At the r2SCAN+rVV10 level, the (116) surface plane of Ag3GeTe4 (space group I-42m) shows an E_surf of 0.43 J m-2.